Computed values

crystal  space group  case  functional  remark  surface formation energy [J m-2]
NaBa12Ag6  Im-3  (321) surface  DFT (r2SCAN)  -  0.39
IrPt3Si2  P-4m2  (111) surface  DFT (PBEsol)  -  2.21
tetragonal AlNaSiSe4  I-4, tetragonal  (101) slab  DFT (r2SCAN)  -  0.41
Nb2Re  P-3m1  (10-10) surface  DFT (r2SCAN)  -  2.99
tetragonal Cu2LiSe2  P-421m, tetragonal  (100) slab  DFT (r2SCAN)  -  0.49
triclinic Hg10GeTcSe4S8  P1, triclinic  (011) slab  r²SCAN+rVV10  perhaps lowered by a distortion  0.28
tetragonal SnIr2Ti2Te  I-42d, tetragonal  (112) slab  DFT (r2SCAN)  may be polar  1.62
orthorhombic TiSi  Pnma, orthorhombic  (001) slab  DFT (r2SCAN)  -  2.03
orthorhombic Cu4Ag12SbBr15  Fmm2, orthorhombic  (011) slab  DFT (r2SCAN)  perhaps lowered by a distortion  0.06
rhombohedral VSiO3  R-3, rhombohedral  (10-11) slab  r²SCAN+U  -  1.74
orthorhombic Ti3Ge  Cmcm, orthorhombic  (131) slab  DFT (r2SCAN)  -  1.96
monoclinic OsRe16MoAs42  Cm, monoclinic  (201) slab  r²SCAN+rVV10  -  1.29